Calculated properties

r2SCAN predicts that the F_i–B_C center in 4H-silicon carbide (4H polytype, charge +4, Cs symmetry, atom: the defect's B, with 3 C and 3 Si as neighbours) has an ωE (stiffest axis, all other atoms clamped) of 585 cm-1, an Einstein-oscillator wavenumber ν̃_E for one atom vibrating along its second-stiffest axis in an otherwise rigid lattice of 537 cm-1, a lowest vibrational wavenumber from the single-atom partial Hessian (all other atoms frozen) of 464 cm-1 and an Einstein frequency along the stiffest axis (all other atoms fixed, 96-site supercell, single k-point) of 579 cm-1. r2SCAN gives the Te_Si–S_Si center in diamond cubic silicon (charge 0, C3v symmetry, atom: the defect's S, with 3 Si as neighbours) (remark: a nearby empty level may soften the modes too much) an ωE (stiffest axis, all other atoms clamped) of 271 cm-1, an Einstein-oscillator wavenumber ν̃_E for one atom vibrating along its second-stiffest axis in an otherwise rigid lattice of 268 cm-1, a lowest vibrational wavenumber from the single-atom partial Hessian (all other atoms frozen) of 181 cm-1 and an Einstein frequency along the stiffest axis (all other atoms fixed, 64-site supercell, single k-point) of 269 cm-1. r2SCAN predicts that O on C's site next to S on C's site in C in Fd-3m (charge +1, Cs symmetry, atom: the defect's O, with 2 C as neighbours) has an ωE (stiffest axis, all other atoms clamped) of 931 cm-1, an Einstein-oscillator wavenumber ν̃_E for one atom vibrating along its second-stiffest axis in an otherwise rigid lattice of 736 cm-1 and a lowest vibrational wavenumber from the single-atom partial Hessian (all other atoms frozen) of 552 cm-1. r2SCAN gives the H_i–Li_Be center in wurtzite beryllium oxide in P63mc, #186 (charge 0, Cs symmetry, atom: the defect's Li, with 1 H, 4 O and 3 Be as neighbours) an ωE (stiffest axis, all other atoms clamped) of 775 cm-1, an Einstein-oscillator wavenumber ν̃_E for one atom vibrating along its second-stiffest axis in an otherwise rigid lattice of 725 cm-1 and a lowest vibrational wavenumber from the single-atom partial Hessian (all other atoms frozen) of 603 cm-1. HSE06 gives the V_B–N_B center in h-boron nitride in P63/mmc, #194 (at the measured lattice, charge +2, C2v symmetry, atom: the other of the defect's two N, with 1 N and 2 B as neighbours) (remark: the defect's name may not fit its relaxed structure) an ωE (stiffest axis, all other atoms clamped) of 1024 cm-1. r2SCAN gives C on La's site in hexagonal La2O3 in P-3m1 (charge +1, at a 4-fold site of O, 4-fold site of O and a 4-fold site of O, C1 symmetry, atom: the defect's C, with 3 O as neighbours) (remark: the structure may be metastable in r2SCAN) an ωE (stiffest axis, all other atoms clamped) of 1181 cm-1, an Einstein-oscillator wavenumber ν̃_E for one atom vibrating along its second-stiffest axis in an otherwise rigid lattice of 1162 cm-1 and a lowest vibrational wavenumber from the single-atom partial Hessian (all other atoms frozen) of 750 cm-1. r2SCAN gives Ga on Al's site next to Si on Al's site in theta-Al2O3 in C2/m (charge -1, C1 symmetry, atom: the defect's Si, with 4 O and 1 Ga as neighbours) an ωE (stiffest axis, all other atoms clamped) of 612 cm-1, an Einstein-oscillator wavenumber ν̃_E for one atom vibrating along its second-stiffest axis in an otherwise rigid lattice of 494 cm-1 and a lowest vibrational wavenumber from the single-atom partial Hessian (all other atoms frozen) of 467 cm-1. r2SCAN gives interstitial H next to interstitial N in wurtzite AlN in P63mc (charge +1, C1 symmetry, atom: the defect's H, with 1 N as neighbours) an ωE (stiffest axis, all other atoms clamped) of 3075 cm-1, an Einstein-oscillator wavenumber ν̃_E for one atom vibrating along its second-stiffest axis in an otherwise rigid lattice of 1474 cm-1 and a lowest vibrational wavenumber from the single-atom partial Hessian (all other atoms frozen) of 1047 cm-1. r2SCAN gives Cd on Ga's site next to F on N's site in wurtzite GaN in P63mc (charge +1, Cs symmetry, atom: the defect's F, with 3 Ga and 1 Cd as neighbours) an ωE (stiffest axis, all other atoms clamped) of 287 cm-1, an Einstein-oscillator wavenumber ν̃_E for one atom vibrating along its second-stiffest axis in an otherwise rigid lattice of 276 cm-1 and a lowest vibrational wavenumber from the single-atom partial Hessian (all other atoms frozen) of 252 cm-1. r2SCAN gives C on O's site next to Mg on Hf's site in HfO2 in Pca21 (charge +4, at a 4-fold site of O, C1 symmetry, atom: the defect's C, with 3 O, 1 Mg and 1 Hf as neighbours) an ωE (stiffest axis, all other atoms clamped) of 1281 cm-1, an Einstein-oscillator wavenumber ν̃_E for one atom vibrating along its second-stiffest axis in an otherwise rigid lattice of 1194 cm-1 and a lowest vibrational wavenumber from the single-atom partial Hessian (all other atoms frozen) of 774 cm-1. r2SCAN gives Al on Ge's site next to N on Ge's site in diamond-cubic Ge in Fd-3m (at the measured lattice, charge 0, C3v symmetry, atom: the defect's Al, with 1 N and 3 Ge as neighbours) an ωE (stiffest axis, all other atoms clamped) of 322 cm-1, an Einstein-oscillator wavenumber ν̃_E for one atom vibrating along its second-stiffest axis in an otherwise rigid lattice of 305 cm-1 and a lowest vibrational wavenumber from the single-atom partial Hessian (all other atoms frozen) of 305 cm-1. r2SCAN predicts that the H_i–H_i center in CuAu-I ordered In0.5Ga0.5As (In and Ga in alternate (001) planes (the real alloy is mostly random), charge 0, Cs symmetry, atom: the other of the defect's two H, with 1 H as neighbours) has an ωE (stiffest axis, all other atoms clamped) of 2990 cm-1, an Einstein-oscillator wavenumber ν̃_E for one atom vibrating along its second-stiffest axis in an otherwise rigid lattice of 442 cm-1 and a lowest vibrational wavenumber from the single-atom partial Hessian (all other atoms frozen) of 430 cm-1. RPBE at r²SCAN's lattice predicts that Si on Hf's site next to a vacancy of O in HfZrO4 in Pc (polar orthorhombic phase, Hf and Zr in alternate (001) planes, charge -2, at a 3-fold site of O, C1 symmetry, atom: the defect's Si, with 2 O, 1 Zr and 1 Hf as neighbours) has an ωE (stiffest axis, all other atoms clamped) of 448 cm-1. r2SCAN predicts that the H_i–F_O center in zircon (ZrSiO4) (charge 0, C1 symmetry, atom: the defect's F, with 1 H, 1 Si, 2 Zr and 4 O as neighbours) has an ωE (stiffest axis, all other atoms clamped) of 385 cm-1, an Einstein-oscillator wavenumber ν̃_E for one atom vibrating along its second-stiffest axis in an otherwise rigid lattice of 358 cm-1 and a lowest vibrational wavenumber from the single-atom partial Hessian (all other atoms frozen) of 317 cm-1. r2SCAN predicts that the V_O–P_Si center in zircon-type hafnium silicate (charge -3, C1 symmetry, atom: the defect's P, with 1 O and 1 Hf as neighbours) has an ωE (stiffest axis, all other atoms clamped) of 531 cm-1, an Einstein-oscillator wavenumber ν̃_E for one atom vibrating along its second-stiffest axis in an otherwise rigid lattice of 355 cm-1 and a lowest vibrational wavenumber from the single-atom partial Hessian (all other atoms frozen) of 223 cm-1. PBEsol at r²SCAN's lattice predicts that Si on Al's site next to a vacancy of Al in zinc-blende AlAs in F-43m (charge -2, Cs symmetry, atom: the defect's Si, with 4 As as neighbours) has an Einstein frequency along the stiffest axis (all other atoms fixed, 64-site supercell, single k-point) of 346 cm-1. r2SCAN gives the N_O–N_O center in magnesium oxide in Fm-3m, #225 (charge +4, C2v symmetry, atom: one of the defect's two N, with 1 N and 4 Mg as neighbours) an ωE (stiffest axis, all other atoms clamped) of 1490 cm-1, an Einstein-oscillator wavenumber ν̃_E for one atom vibrating along its second-stiffest axis in an otherwise rigid lattice of 507 cm-1 and a lowest vibrational wavenumber from the single-atom partial Hessian (all other atoms frozen) of 227 cm-1. r2SCAN gives an Al_Sc center in cubic scandia (charge -1, C1 but nearly S6 symmetry, atom: the defect's Al, with 6 O as neighbours) an ωE (stiffest axis, all other atoms clamped) of 413 cm-1, an Einstein-oscillator wavenumber ν̃_E for one atom vibrating along its second-stiffest axis in an otherwise rigid lattice of 373 cm-1 and a lowest vibrational wavenumber from the single-atom partial Hessian (all other atoms frozen) of 338 cm-1. r2SCAN predicts that the P_Si–Al_Si center in sinoite (disilicon dinitride oxide) (charge 0, C1 symmetry, atom: the defect's P, with 1 O and 3 N as neighbours) has an ωE (stiffest axis, all other atoms clamped) of 747 cm-1, an Einstein-oscillator wavenumber ν̃_E for one atom vibrating along its second-stiffest axis in an otherwise rigid lattice of 649 cm-1 and a lowest vibrational wavenumber from the single-atom partial Hessian (all other atoms frozen) of 642 cm-1. r2SCAN gives the V_Zn–N_O center in wurtzite zinc oxide (charge +1, C1 symmetry, atom: the defect's N, with 1 O and 3 Zn as neighbours) (remark: the defect's name may not fit its relaxed structure) an ωE (stiffest axis, all other atoms clamped) of 1075 cm-1, an Einstein-oscillator wavenumber ν̃_E for one atom vibrating along its second-stiffest axis in an otherwise rigid lattice of 342 cm-1 and a lowest vibrational wavenumber from the single-atom partial Hessian (all other atoms frozen) of 321 cm-1. r2SCAN predicts that Si on Ga's site next to Zn on Ga's site in zinc-blende GaAs in F-43m (charge 0, Cs symmetry, atom: the defect's Si, with 4 As as neighbours) has an ωE (stiffest axis, all other atoms clamped) of 351 cm-1, an Einstein-oscillator wavenumber ν̃_E for one atom vibrating along its second-stiffest axis in an otherwise rigid lattice of 340 cm-1 and a lowest vibrational wavenumber from the single-atom partial Hessian (all other atoms frozen) of 337 cm-1. r2SCAN predicts that a Si_In center in zinc-blende indium phosphide in F-43m, #216 (charge +1, Td symmetry, atom: the defect's Si, with 4 P as neighbours) (remark: further local modes may be missing) has an ωE (stiffest axis, all other atoms clamped) of 341 cm-1, an Einstein-oscillator wavenumber ν̃_E for one atom vibrating along its second-stiffest axis in an otherwise rigid lattice of 340 cm-1 and a lowest vibrational wavenumber from the single-atom partial Hessian (all other atoms frozen) of 340 cm-1.